crystal  case  functional  remark  result
hydroxylated α-Al₂O₃(0001) termination with 15.3 μ-OH/nm²  surface O atom (bonded to 2 Al, and to Al of the adsorbate; accepting an H bond from O; 0.1 Å above the adsorbate-free surface's top heavy atom) beside the adsorbed product of the step O-SiMe3* + Al2Me6 → O-Al2Me5* + SiMe4 (earlier: SiMe3(NMe2) binds at O-H and loses NMe2 as HNMe2), coverage 0.73 per nm²  PBEsol ΔSCF on r²SCAN+rVV10 geometries  its lab check passed, but had no case like this; the product may have lower forms  core-level O 1s binding energy (from the vacuum level of the adsorbate-free surface, calibrated to one measured line) 534.20 eV; core-level O 1s binding-energy shift (relative to the substrate's own line) -0.14 eV
silanol-terminated SiO₂ (α-cristobalite, (101) face) with 4.9 single ≡Si–OH sites per nm²  O atom (in C6H20HfLaN3O2; bonded to Hf and La) of the adsorbed product of the step La-O-H* + Hf(NMe2)4 → La-O-Hf(NMe2)3* + HNMe2 (earlier: LaCp3 binds at O-H and loses Cp as CpH, then H2O replaces the grafted group's Cp with OH, releasing CpH (twice)), coverage 0.61 per nm²  PBEsol ΔSCF on r²SCAN+rVV10 geometries  its lab check passed, but had no case like this; the product may have lower forms  core-level O 1s binding energy (from the vacuum level of the adsorbate-free surface, calibrated to one measured line) 534.99 eV; core-level O 1s binding-energy shift (relative to the substrate's own line) -2.95 eV
hydroxylated monoclinic HfO2(-111), with 2.3 terminal OH and 2.3 bridging OH per nm²  surface O atom (bonded to Hf, and to Hf of the adsorbate; accepting an H bond from O; level with the adsorbate-free surface's top heavy atom) beside the adsorbed product of the step O-H* + Hf(OtBu)4 → O-Hf(OtBu)3* + tBuOH, coverage 0.76 per nm²  PBEsol ΔSCF on r²SCAN+rVV10 geometries  its lab check passed, but had no case like this; the product may have lower forms  core-level O 1s binding energy (from the vacuum level of the adsorbate-free surface, calibrated to one measured line) 535.03 eV; core-level O 1s binding-energy shift (relative to the substrate's own line) -0.32 eV
Si(100)-(2×1), with one H on each dimer atom  O atom (in C5H13AlO; bonded to C and Al, and to Si of the surface) of reacted AlMe2(OiPr) (inserted into a surface Si-Si bond), coverage 0.85 per nm²  PBEsol ΔSCF on r²SCAN+rVV10 geometries  its lab check passed, but had no case like this; other products may be lower  core-level O 1s binding energy (from the vacuum level of the adsorbate-free surface, calibrated to one measured line) 537.66 eV
hydroxylated (1̄11) surface of monoclinic ZrO₂ with 4.5 bridging OH groups per nm²  surface O atom (bonded to H and Zr, and to Hf of the adsorbate; 0.9 Å above the adsorbate-free surface's top heavy atom) beside intact adsorbed HfCl4, coverage 0.75 per nm²  HSE06 ΔSCF on r²SCAN+rVV10 geometries  its lab check passed, but had no case like this; a bond of the surface opens  core-level O 1s binding energy (from the vacuum level of the adsorbate-free surface, calibrated to one measured line) 536.57 eV; core-level O 1s binding-energy shift (relative to the substrate's own line) 1.94 eV